Relaxed structures from a DFT study of a vacancy of Si next to interstitial F in SiC (P63mc); 4H polytype

They can include metastable forms, forms that only their symmetry keeps from distorting, and reference structures, such as a clean host or a free molecule. Many lattices were held, and may come from another functional. Learned potentials proposed many of the starting structures, and made any amorphous part.

A supercell with the defect (48 C, 1 F and 47 Si atoms, charge -1, net moment 2 μB), relaxed in r2SCAN:
96
Lattice="9.2337 5.3311 0 -9.2337 5.3311 0 0 5.3311 10.0772" pbc="T T T"
Si -1.541 2.666 0.006
Si 1.536 2.66 0.003
Si -9.231 5.333 0.006
Si -6.158 5.334 0.01
Si -3.076 5.334 0.013
Si -0.003 5.334 0.006
Si -4.617 7.987 0.005
Si -1.536 7.992 0.004
Si 1.541 7.997 0.005
C -6.363 5.462 1.819
C -2.875 5.461 1.822
C 4.616 7.793 1.806
C -1.544 2.667 1.896
C 1.527 2.684 1.894
C 0.018 5.335 1.895
C 3.074 5.302 1.885
C 6.158 5.303 1.887
C -4.617 7.998 1.894
C -1.529 8.016 1.894
C 1.542 7.997 1.895
C -0.018 10.664 1.897
F 4.613 9.173 2.224
Si 0.004 1.778 2.521
Si 1.535 4.441 2.52
Si 4.618 4.431 2.521
Si -1.54 4.452 2.528
Si -6.156 7.113 2.529
Si -3.078 7.112 2.529
Si -0.004 7.11 2.52
Si 3.046 7.059 2.523
Si 6.187 7.06 2.523
Si -1.536 9.77 2.521
Si 1.538 9.781 2.528
C -1.533 4.445 4.416
C 1.541 4.447 4.418
C -6.158 7.117 4.421
C -3.073 7.118 4.421
C 0 7.111 4.417
C 3.079 7.108 4.41
C 6.157 7.107 4.411
C -4.616 9.775 4.417
C -1.539 9.777 4.419
C 1.535 9.776 4.416
C 0.002 12.442 4.417
C 4.619 9.789 4.628
Si -3.085 5.331 5.026
Si -0.003 5.333 5.038
Si 3.08 5.334 5.04
Si -7.693 8 5.04
Si -4.616 7.995 5.04
Si -1.54 8 5.041
Si 1.54 8.004 5.034
Si 4.618 8.019 5.033
Si 7.694 8.005 5.034
Si -3.079 10.665 5.041
Si 0.003 10.664 5.038
Si 3.088 10.662 5.027
C -0.001 5.333 6.925
C -4.617 7.993 6.93
C -1.536 7.999 6.931
C 1.538 7.999 6.921
C 4.616 7.98 6.939
C -6.157 10.662 6.928
C -3.078 10.662 6.928
C 0 10.664 6.926
C 3.057 10.668 6.936
C 6.177 10.668 6.937
C -1.539 13.33 6.922
C 1.535 13.33 6.931
Si 4.616 11.531 7.537
Si -1.536 6.223 7.566
Si 1.534 6.224 7.551
Si -6.159 8.886 7.559
Si -3.077 8.886 7.559
Si 0.001 8.889 7.559
Si 3.078 8.887 7.553
Si 6.153 8.887 7.553
Si -4.618 11.547 7.569
Si -1.537 11.555 7.552
Si 1.535 11.554 7.565
Si -0.003 14.221 7.559
C 1.529 6.224 9.432
C 4.616 11.514 9.424
C -1.531 11.555 9.433
C -1.538 6.221 9.462
C -6.153 8.881 9.456
C -3.082 8.881 9.457
C -0.003 8.888 9.456
C 3.074 8.876 9.452
C 6.158 8.876 9.452
C -4.618 11.543 9.459
C 1.537 11.552 9.459
C 0.001 14.219 9.455
Si 4.617 13.281 10.012
Si 3.074 10.648 10.07
Si 6.16 10.648 10.071

A supercell with the defect (48 C, 1 F and 47 Si atoms, charge -1, net moment 2 μB), relaxed in HSE06:
96
Lattice="9.2337 5.3311 0 -9.2337 5.3311 0 0 5.3311 10.0772" pbc="T T T"
Si -1.54 2.665 0.007
Si 1.536 2.66 0.004
Si -9.232 5.333 0.007
Si -6.161 5.332 0.003
Si -3.074 5.332 0.003
Si -0.002 5.333 0.006
Si -4.617 7.987 0.006
Si -1.537 7.992 0.005
Si 1.54 7.996 0.006
C -6.38 5.47 1.816
C -2.857 5.469 1.818
C 4.616 7.809 1.8
C -1.543 2.667 1.897
C 1.526 2.686 1.896
C 0.02 5.337 1.896
C 3.076 5.306 1.887
C 6.156 5.306 1.888
C -4.617 7.997 1.896
C -1.529 8.017 1.896
C 1.541 7.998 1.897
C -0.021 10.665 1.898
F -4.619 3.854 2.141
Si 0.003 1.779 2.524
Si -1.53 4.448 2.534
Si 1.537 4.443 2.524
Si 4.617 4.433 2.524
Si -6.159 7.121 2.536
Si -3.076 7.121 2.537
Si -0.003 7.111 2.524
Si 3.049 7.065 2.525
Si 6.184 7.065 2.526
Si -1.539 9.773 2.524
Si 1.528 9.779 2.534
C -1.532 4.444 4.419
C 1.541 4.446 4.42
C -6.158 7.116 4.425
C -3.073 7.117 4.425
C 0 7.11 4.419
C 3.079 7.107 4.413
C 6.157 7.107 4.414
C -4.616 9.774 4.419
C -1.54 9.777 4.421
C 1.535 9.775 4.419
C 0.002 12.441 4.42
C 4.619 9.788 4.599
Si -3.096 5.323 5.025
Si -0.003 5.332 5.04
Si 3.081 5.335 5.042
Si -7.693 7.998 5.042
Si -4.616 7.993 5.042
Si -1.54 7.998 5.043
Si 1.541 8.003 5.035
Si 4.618 8.031 5.031
Si 7.693 8.003 5.036
Si -3.08 10.666 5.042
Si 0.004 10.663 5.04
Si 3.099 10.654 5.026
C 0 5.332 6.927
C -4.617 7.991 6.932
C -1.535 7.999 6.933
C 1.538 7.998 6.924
C 4.616 7.978 6.941
C -6.157 10.66 6.93
C -3.079 10.661 6.931
C 0 10.663 6.928
C 3.055 10.666 6.936
C 6.179 10.667 6.937
C -1.539 13.329 6.924
C 1.535 13.33 6.933
Si 4.616 11.526 7.533
Si -1.537 6.222 7.567
Si 1.534 6.224 7.551
Si -6.159 8.884 7.559
Si -3.077 8.884 7.559
Si 0.001 8.889 7.56
Si 3.079 8.886 7.553
Si 6.152 8.887 7.553
Si -4.618 11.548 7.569
Si -1.536 11.555 7.552
Si 1.536 11.553 7.565
Si -0.003 14.22 7.56
C 1.529 6.223 9.434
C 4.616 11.507 9.419
C -1.53 11.554 9.434
C -1.537 6.221 9.464
C -6.153 8.878 9.456
C -3.082 8.878 9.457
C -0.002 8.887 9.457
C 3.074 8.874 9.454
C 6.158 8.874 9.454
C -4.618 11.541 9.463
C 1.537 11.551 9.461
C 0 14.218 9.457
Si 4.617 13.269 10.004
Si 3.074 10.646 10.07
Si 6.16 10.647 10.071

A supercell with the defect (48 C, 1 F and 47 Si atoms, charge -1, net moment 2 μB), relaxed in PBEsol:
96
Lattice="9.2337 5.3311 0 -9.2337 5.3311 0 0 5.3311 10.0772" pbc="T T T"
Si -1.54 2.666 0.006
Si 1.537 2.659 0.003
Si -9.229 5.333 0.007
Si -6.158 5.334 0.013
Si -3.077 5.334 0.015
Si -0.004 5.334 0.006
Si -4.617 7.987 0.004
Si -1.537 7.991 0.004
Si 1.54 7.997 0.005
C -6.349 5.454 1.824
C -2.889 5.452 1.827
C 4.616 7.811 1.815
C -1.542 2.666 1.896
C 1.529 2.683 1.893
C 0.018 5.335 1.895
C 3.075 5.303 1.884
C 6.157 5.304 1.885
C -4.617 7.999 1.893
C -1.532 8.015 1.894
C 1.54 7.997 1.895
C -0.017 10.663 1.897
F 4.614 9.178 2.252
Si 0.006 1.777 2.52
Si 1.535 4.441 2.52
Si 4.618 4.432 2.52
Si -1.542 4.452 2.526
Si -6.155 7.111 2.527
Si -3.08 7.111 2.527
Si -0.005 7.109 2.52
Si 3.045 7.059 2.522
Si 6.188 7.06 2.522
Si -1.537 9.771 2.521
Si 1.54 9.782 2.526
C -1.531 4.444 4.415
C 1.541 4.447 4.417
C -6.158 7.118 4.42
C -3.073 7.119 4.42
C 0 7.11 4.416
C 3.078 7.107 4.41
C 6.158 7.106 4.411
C -4.616 9.775 4.415
C -1.539 9.777 4.418
C 1.534 9.775 4.415
C 0.003 12.441 4.416
C 4.619 9.787 4.627
Si -3.08 5.334 5.024
Si -0.002 5.333 5.037
Si 3.08 5.333 5.039
Si -7.693 8 5.04
Si -4.616 7.995 5.039
Si -1.54 8 5.04
Si 1.54 8.004 5.033
Si 4.618 8.011 5.035
Si 7.695 8.004 5.033
Si -3.079 10.664 5.04
Si 0.003 10.664 5.037
Si 3.082 10.665 5.025
C -0.001 5.333 6.924
C -4.617 7.994 6.93
C -1.536 8 6.931
C 1.538 7.999 6.921
C 4.616 7.98 6.938
C -6.157 10.661 6.927
C -3.079 10.662 6.928
C 0 10.664 6.925
C 3.058 10.667 6.933
C 6.176 10.668 6.935
C -1.539 13.33 6.921
C 1.535 13.33 6.93
Si 4.616 11.533 7.536
Si -1.535 6.224 7.566
Si 1.534 6.225 7.55
Si -6.159 8.886 7.559
Si -3.077 8.887 7.56
Si 0.001 8.89 7.559
Si 3.078 8.886 7.552
Si 6.153 8.887 7.552
Si -4.619 11.546 7.569
Si -1.537 11.556 7.552
Si 1.534 11.555 7.565
Si -0.003 14.221 7.559
C 1.53 6.223 9.432
C 4.616 11.515 9.425
C -1.532 11.554 9.433
C -1.537 6.221 9.462
C -6.154 8.882 9.455
C -3.081 8.882 9.456
C -0.002 8.888 9.456
C 3.075 8.876 9.45
C 6.157 8.876 9.45
C -4.618 11.543 9.458
C 1.536 11.552 9.459
C 0 14.219 9.455
Si 4.617 13.284 10.014
Si 3.074 10.648 10.069
Si 6.16 10.648 10.07

A supercell with the defect (48 C, 1 F and 47 Si atoms, charge -1, net moment 2 μB), relaxed in RPBE:
96
Lattice="9.2337 5.3311 0 -9.2337 5.3311 0 0 5.3311 10.0772" pbc="T T T"
Si -1.54 2.666 0.006
Si 1.536 2.66 0.003
Si -9.229 5.333 0.006
Si -6.158 5.335 0.012
Si -3.076 5.335 0.015
Si -0.004 5.334 0.005
Si -4.617 7.987 0.004
Si -1.537 7.991 0.004
Si 1.541 7.997 0.005
C -6.351 5.456 1.824
C -2.888 5.454 1.827
C 4.616 7.798 1.811
C -1.543 2.667 1.896
C 1.529 2.684 1.894
C 0.018 5.335 1.895
C 3.074 5.301 1.884
C 6.158 5.302 1.885
C -4.617 7.998 1.893
C -1.531 8.015 1.894
C 1.541 7.997 1.895
C -0.017 10.663 1.897
F 4.613 9.179 2.256
Si 0.005 1.778 2.52
Si 1.535 4.44 2.52
Si 4.618 4.431 2.52
Si -1.541 4.453 2.525
Si -6.155 7.111 2.527
Si -3.079 7.111 2.527
Si -0.005 7.109 2.519
Si 3.043 7.057 2.523
Si 6.19 7.058 2.523
Si -1.536 9.77 2.521
Si 1.54 9.783 2.526
C -1.532 4.445 4.415
C 1.541 4.447 4.417
C -6.158 7.118 4.42
C -3.074 7.119 4.42
C 0 7.111 4.416
C 3.079 7.108 4.41
C 6.157 7.107 4.411
C -4.616 9.775 4.416
C -1.539 9.777 4.418
C 1.535 9.776 4.415
C 0.002 12.442 4.416
C 4.619 9.788 4.628
Si -3.08 5.335 5.025
Si -0.002 5.333 5.037
Si 3.08 5.334 5.039
Si -7.693 8 5.039
Si -4.616 7.996 5.039
Si -1.54 8 5.04
Si 1.54 8.004 5.033
Si 4.618 8.013 5.036
Si 7.695 8.004 5.033
Si -3.079 10.665 5.04
Si 0.003 10.664 5.037
Si 3.082 10.665 5.026
C -0.001 5.333 6.924
C -4.617 7.994 6.931
C -1.536 8 6.931
C 1.538 7.999 6.921
C 4.616 7.98 6.939
C -6.157 10.661 6.927
C -3.079 10.662 6.928
C 0 10.664 6.925
C 3.058 10.668 6.934
C 6.177 10.669 6.935
C -1.539 13.33 6.921
C 1.535 13.331 6.93
Si 4.616 11.533 7.536
Si -1.535 6.224 7.566
Si 1.534 6.225 7.55
Si -6.159 8.887 7.559
Si -3.077 8.887 7.56
Si 0.001 8.89 7.559
Si 3.078 8.887 7.552
Si 6.153 8.887 7.553
Si -4.619 11.546 7.57
Si -1.537 11.556 7.551
Si 1.534 11.555 7.565
Si -0.003 14.221 7.559
C 1.53 6.223 9.431
C 4.616 11.514 9.425
C -1.532 11.555 9.432
C -1.537 6.221 9.462
C -6.154 8.882 9.455
C -3.081 8.883 9.457
C -0.002 8.888 9.455
C 3.075 8.875 9.45
C 6.157 8.876 9.45
C -4.618 11.543 9.458
C 1.536 11.552 9.459
C 0 14.219 9.455
Si 4.617 13.284 10.012
Si 3.074 10.648 10.069
Si 6.16 10.648 10.07
